Calculated properties

clean (111) surface of palladium, surface Pd atom (bonded to 9 Pd, and to O of the adsorbate; level with the adsorbate-free surface's top heavy atom) beside intact adsorbed hexafluoroacetylacetone (enol), adsorbed at an areal density of 0.95/nm²
functional: PBEsol ΔSCF on r²SCAN+rVV10 geometries
remark: its lab check passed, but had no case like this
Pd 3d5/2 core-level binding energy relative to EF (calibrated against one experimental peak): 335.11 eV
Pd 3d5/2 relative binding energy (substrate line set to zero): 0.02 eV